Computed values

When a neutral O atom on C's site in H-covered 4H-SiC(000-1) (0.98 nm² cell) is calculated with RPBE//r²SCAN+rVV10 (remark: r2SCAN+rVV10 missed its lab check; includes a rearrangement of the surface), the segregation energy from the fifth atomic layer to the third atomic layer (negative if favourable) is 0.13 eV.